compound; space group; system; theory; remark; result
LaRh₂P₂; P4/nmm; -; r2SCAN meta-GGA; -; "unit-cell edge length a 4.202 angstrom; unit cell dimension c 9.605 angstrom"
β-Ga₂O₃ film (C2/m phase, (2̄01) orientation, free-standing, 6 cation layers); -; indexed on a 12.2 × 3.0 × 5.8 Å cell, 2×1 cell, with 2 NH3 taken up on each face per 45 Å² cell; r2SCAN+rVV10; not checked against measurements; "tensile surface stress along the 6.08 Å in-plane lattice vector (compression negative) -0.64 N/m; in-plane surface stress normal to the 6.08 Å lattice vector (positive = tensile) -1.04 N/m; shear surface stress abs(f12) (axis 1 along the 6.08 Å lattice vector) 0.03 N/m"
Cl/Si(001)-(2×1); -; reaction GeCl2(g) + Cl* → GeCl3* (insertion in a surface bond) at a surface Ge atom next to Ge, 2.36 nm² cell; HSE06-D3(BJ)//r2SCAN+rVV10; not checked against measurements; "activation energy from the adsorbed state 0.67 eV; relative energy of the transition state (zero = separated reactants) 0.19 eV; reverse reaction barrier 1.01 eV; ΔE‡_overall, largest rise from any state to a subsequent one 0.67 eV"
RuAl; Pm3̄m; Sn substitutional on Ru (SnRu); DFT (PBEsol); "not checked against measurements; may not be converged with the cell's size"; "E_f − E_f,min for Sn sites, Ru-rich limit bounded by zero native defect formation energy 2.05 eV; E_f − E_f,min for Sn sites, Al-rich limit bounded by zero native defect formation energy 0.00 eV; ΔEf relative to the most stable Sn site (midpoint chemical potentials) 0.92 eV"
MoF₆ on 1 ML H-capped 4H-SiC(0001) (one H atop each top Si); -; coverage 1.02 per nm², intact; r2SCAN+rVV10; the gap nearly closes, so it's sensitive to the cell and method; "min. nonbonded d(Mo···H), Mo in adsorbate, H in surface 3.64 angstrom; largest change in Mo-F bond length on adsorption 0.003 angstrom"
a rearranged form of fluorinated rutile TiO2(110), with terminal F and bridging F, after adsorbing 1.7 HF per nm²; -; 1.15 nm² cell; r2SCAN+rVV10; "a rebuilt layer, which a real surface needn't reach; from a provisional projection; sensitive to the slab's thickness"; "back-bond strength as mean ICOHP before modification, O–Ti bonds that stay intact at surface O bonding to 1 added H -4.62 eV; ⟨ICOHP⟩ of intact O–Ti backbonds, after modification, surface O with 1 added H -2.54 eV"
the gas-phase dissociative electron attachment e⁻ + SiOCl(OH) → SiCl(OH)⁻ + O; -; -; B2GP-PLYP-D3(BJ)//ωB97X-D3(BJ); not checked against measurements; thermochemical threshold Eth(0 K) 5.14 eV
one Hf atom on free-standing monolayer 1H-MoS2 with a vacancy of one Mo and all its six S neighbours; -; -; RPBE on r2SCAN+rVV10 geometries; "the same calculation in r2SCAN+rVV10 missed its lab check; may not be converged; the empty opening is metastable"; "energy at the top of the pass-through barrier, relative to the atom far from the sheet -7.80 eV; transition-state energy for passing through the sheet, relative to an adatom on the pristine sheet -5.86 eV"